As<sub>3</sub>Se<sub>2</sub> (space group R-3m), point defect V<sub>As</sub><sup>×</sup> (3-fold site), 35-atom cell, As-rich; r²SCAN+D3(BJ)-ATM; formation energy 0.66 eV
(11-20)-oriented Sn<sub>5</sub>STe<sub>4</sub> surface (space group R-3m), 4.4 Å film; LDA; ionization energy 4.92 eV
V-Ir compound V<sub>9</sub>Ir (space group C2/m), (100) slab, 18.0 Å film; HSE06; work function 3.79 eV
Ta-Nb-W-Co compound Ta<sub>2</sub>NbWCo<sub>2</sub> (space group Fmm2); HSE06; density of states within about 0.4 eV of the Fermi level 0.618 states/eV per atom